Calculated properties

## Cr4CP3 in C2
PBEsol results
electronic density of states near the Fermi level (within about 0.4 eV): 0.683 states/eV per atom

## LuHOSe in P21/m, No. 11
PBEsol results
formation enthalpy: -2.0 eV atom⁻¹

## CoPtPd2 in Pmmm, No. 47
r2SCAN results
remark: without LO-TO splitting
highest phonon wavenumber at q = 0 (without LO–TO splitting): 226 cm⁻¹

## WIr in Cmmm, No. 65, shear strain of +3% between the [001] and [100] directions
MACE-MPA-0 (machine-learned potential) results
E_strained − E_unstrained: 7.071 meV per atom
shear stress σs: 4.902 GPa

## SnSi7 in I-42m, No. 121
CHGNet 0.3.0 (machine-learned potential) results
softest optical mode frequency at q = 0 (negative if unstable): 58.20 cm⁻¹

## K2NaFeBr6 in Fm-3m, No. 225
HSE06 results
remark: not the ground state
largest on-site spin moment: 4.033 Bohr magnetons

## TaRhAl5 in P4/mmm, on the lattice of ZrRhAl5
HSEsol results
calculated Eg: 0.0 eV

## TaSnPtS6 in P3m1, No. 156
r2SCAN+rVV10 results
mass density: 6.157 g/cm³
average nearest-neighbor distance ⟨dNN⟩: 2.474 Å
unit-cell parameter a: 3.527 Å
lattice parameter c: 17.20 Å
average Ta-site bond length (6 nearest neighbors): 2.500 Å